DFT results

CaCuP (P6₃/mmc, no. 194) by DFT-LDA → density of states within about 0.2 eV of the Fermi level 0.166 states/eV per atom
Nb2Si (I4/mcm), on the lattice of Mo2Si by r2SCAN+SOC → density of states within about 0.2 eV of the Fermi level 0.607 states/eV per atom
YGaSi₂ (P4/mmm, no. 123) by DFT-LDA → density of states within about 0.2 eV of the Fermi level 0.381 states/eV per atom
YCuAs (P6₃/mmc, no. 194) by DFT (PBEsol) → density of states within about 0.2 eV of the Fermi level 0.571 states/eV per atom, Drude plasma energy (mean over directions) 3.988 eV, Drude plasma energy (in the basal plane) 4.161 eV, Drude plasma energy (along c) 3.617 eV, resistivity times mean free path, ρλ (mean over directions) 13.99 10⁻¹⁶ Ω m², resistivity times mean free path, ρλ (in the basal plane) 13.21 10⁻¹⁶ Ω m²
Mg₄CuAg (P4/mmm, no. 123) by r2SCAN meta-GGA → density of states within about 0.2 eV of the Fermi level 0.255 states/eV per atom, Drude plasma energy (mean over directions) 7.418 eV, Drude plasma energy (in the basal plane) 7.482 eV, Drude plasma energy (along c) 7.288 eV, resistivity times mean free path, ρλ (mean over directions) 11.36 10⁻¹⁶ Ω m², resistivity times mean free path, ρλ (in the basal plane) 11.00 10⁻¹⁶ Ω m²
Mg₂NiSi (P6₃/mmc, no. 194) by HISS → density of states within about 0.2 eV of the Fermi level 0.263 states/eV per atom
CaLaZn₃In (P3m1, no. 156), constrained to the BaLaZn₃In lattice by PBEsol+SOC → density of states within about 0.2 eV of the Fermi level 0.712 states/eV per atom
InGa3TiSb5 (R3m), on the lattice of InGa3AlSb5 by TASK → density of states within about 0.2 eV of the Fermi level 0.203 states/eV per atom, spin polarisation near the Fermi level 96.74 %, largest spin moment on one atom 1.069 μB
W₈NbMo (P1̄, no. 2) by HSE12s+SOC (remark: doubtful) → density of states within about 0.2 eV of the Fermi level 0.309 states/eV per atom
Ga₂AlAs₃ (P3̄m1, no. 164) by DFT (PBEsol) → density of states within about 0.2 eV of the Fermi level 0.491 states/eV per atom, Drude plasma energy (mean over directions) 7.266 eV, Drude plasma energy (in the basal plane) 7.304 eV, Drude plasma energy (along c) 7.190 eV, resistivity times mean free path, ρλ (mean over directions) 8.546 10⁻¹⁶ Ω m², resistivity times mean free path, ρλ (in the basal plane) 8.428 10⁻¹⁶ Ω m²
TiWSi (P4/nmm, no. 129) by DFT-LDA → density of states within about 0.2 eV of the Fermi level 0.653 states/eV per atom
HfTa2NbC4 (Pmmm), on the lattice of VTa2NbC4 by HSE06 hybrid DFT → density of states within about 0.2 eV of the Fermi level 0.250 states/eV per atom